DFT results

Within HSE06 with spin–orbit coupling, conduction-band electrons in rhombohedral Sr3As2O8 (space group R-3m) is found to have a thermoelectric power (TEP) at 300 K with doping of 1e+18 per cubic centimetre of -377 uV/K, a thermoelectric power (TEP) at 300 K with doping of 1e+19 per cubic centimetre of -189 uV/K and a thermoelectric power (TEP) at 300 K with doping of 1e+20 per cubic centimetre of -57 uV/K.
Within HSE06 with spin–orbit coupling, conduction-band electrons in trigonal Mo2Te3Se (space group P3m1) is found to have a thermoelectric power (TEP) at 300 K with doping of 1e+18 per cubic centimetre of -503 uV/K, a thermoelectric power (TEP) at 300 K with doping of 1e+19 per cubic centimetre of -310 uV/K, a thermoelectric power (TEP) at 300 K with doping of 1e+20 per cubic centimetre of -158 uV/K and a thermoelectric power (TEP) at 300 K with doping of 1e+21 per cubic centimetre of -61 uV/K.
Within HSE06 with spin–orbit coupling, holes in SrGeF6 (space group R-3) (remark: The holes are so heavy that they may hop rather than move in bands, which the calculation assumes) is found to have a thermoelectric power (TEP) at 300 K with doping of 1e+18 per cubic centimetre of 838 uV/K, a thermoelectric power (TEP) at 300 K with doping of 1e+19 per cubic centimetre of 639 uV/K, a thermoelectric power (TEP) at 300 K with doping of 1e+20 per cubic centimetre of 441 uV/K and a thermoelectric power (TEP) at 300 K with doping of 1e+21 per cubic centimetre of 244 uV/K.
Within r²SCAN with spin–orbit coupling, conduction-band electrons in tetragonal In2CuAgSe4 (space group I-4) (remark: The undoped crystal's own electrons and holes change the coefficient by 10 μV/K or more up to 10¹⁸ per cm³ at 600 K and up to 10¹⁹ at 900 K, and the second set's often at heavier doping and lower temperature too. Those values hang on the gap, and on giving electrons and holes the same relaxation time. r2SCAN usually makes a gap too narrow. HSE06 gives these bands a gap of 0.77 eV) is found to have a thermoelectric power (TEP) at 300 K with doping of 1e+18 per cubic centimetre of -113 uV/K and a thermoelectric power (TEP) at 300 K with doping of 1e+19 per cubic centimetre of -47 uV/K.
Hole carriers in cubic perovskite ZrSrO3 was studied in r²SCAN with spin–orbit coupling, where its thermoelectric power (TEP) at 300 K with doping of 1e+18 per cubic centimetre equals 729 uV/K, its thermoelectric power (TEP) at 300 K with doping of 1e+19 per cubic centimetre equals 531 uV/K, its thermoelectric power (TEP) at 300 K with doping of 1e+20 per cubic centimetre equals 335 uV/K and its thermoelectric power (TEP) at 300 K with doping of 1e+21 per cubic centimetre equals 153 uV/K.
Hole carriers in Gd2S3-type Y2O3 was studied in r²SCAN with spin–orbit coupling, where its thermoelectric power (TEP) at 300 K with doping of 1e+18 per cubic centimetre equals 746 uV/K, its thermoelectric power (TEP) at 300 K with doping of 1e+19 per cubic centimetre equals 548 uV/K, its thermoelectric power (TEP) at 300 K with doping of 1e+20 per cubic centimetre equals 353 uV/K and its thermoelectric power (TEP) at 300 K with doping of 1e+21 per cubic centimetre equals 171 uV/K.
Within hybrid DFT (HSE06), hole carriers in monoclinic ErLiO2 is found to have a thermoelectric power (TEP) at 300 K with doping of 1e+18 per cubic centimetre of 738 uV/K, a thermoelectric power (TEP) at 300 K with doping of 1e+19 per cubic centimetre of 540 uV/K, a thermoelectric power (TEP) at 300 K with doping of 1e+20 per cubic centimetre of 347 uV/K and a thermoelectric power (TEP) at 300 K with doping of 1e+21 per cubic centimetre of 171 uV/K.
Within r²SCAN with spin–orbit coupling, hole carriers in monoclinic AsOF (space group Cc) is found to have a thermoelectric power (TEP) at 300 K with doping of 1e+18 per cubic centimetre of 665 uV/K, a thermoelectric power (TEP) at 300 K with doping of 1e+19 per cubic centimetre of 467 uV/K, a thermoelectric power (TEP) at 300 K with doping of 1e+20 per cubic centimetre of 270 uV/K and a thermoelectric power (TEP) at 300 K with doping of 1e+21 per cubic centimetre of 87 uV/K.
Hole carriers in tetragonal In2BiTe4 (space group P4/nnc) was studied in HSE06 with spin–orbit coupling, where its thermoelectric power (TEP) at 300 K with doping of 1e+18 per cubic centimetre equals 504 uV/K, its thermoelectric power (TEP) at 300 K with doping of 1e+19 per cubic centimetre equals 309 uV/K, its thermoelectric power (TEP) at 300 K with doping of 1e+20 per cubic centimetre equals 130 uV/K and its thermoelectric power (TEP) at 300 K with doping of 1e+21 per cubic centimetre equals 25 uV/K.
Within r²SCAN with spin–orbit coupling, conduction-band electrons in orthorhombic In2S3 (space group Imm2) is found to have a thermoelectric power (TEP) at 300 K with doping of 1e+18 per cubic centimetre of -298 uV/K, a thermoelectric power (TEP) at 300 K with doping of 1e+19 per cubic centimetre of -124 uV/K and a thermoelectric power (TEP) at 300 K with doping of 1e+20 per cubic centimetre of -34 uV/K.
Hole carriers in monoclinic InMgCuTe3 (space group Cm) was studied in HSE06 with spin–orbit coupling, where its thermoelectric power (TEP) at 300 K with doping of 1e+18 per cubic centimetre equals 418 uV/K, its thermoelectric power (TEP) at 300 K with doping of 1e+19 per cubic centimetre equals 234 uV/K, its thermoelectric power (TEP) at 300 K with doping of 1e+20 per cubic centimetre equals 110 uV/K and its thermoelectric power (TEP) at 300 K with doping of 1e+21 per cubic centimetre equals 34 uV/K.
Within r²SCAN with spin–orbit coupling, conduction-band electrons in c-BP is found to have a thermoelectric power (TEP) at 300 K with doping of 1e+18 per cubic centimetre of -532 uV/K, a thermoelectric power (TEP) at 300 K with doping of 1e+19 per cubic centimetre of -336 uV/K, a thermoelectric power (TEP) at 300 K with doping of 1e+20 per cubic centimetre of -154 uV/K and a thermoelectric power (TEP) at 300 K with doping of 1e+21 per cubic centimetre of -39 uV/K.